1. Cd2 Fe3 Si1 in R-3m, No. 166, +2.4% biaxial strain in the (0001) plane, other dimensions held: mBEEF (remark: doubtful) energy relative to the unstrained cell 10.92 meV/atom
2. low-pressure magnesium boronitride, +3% uniaxial strain along [1-100]: GGA-PBEsol energy relative to the unstrained cell 3.702 meV/atom, uniaxial stress, positive in tension 3.282 GPa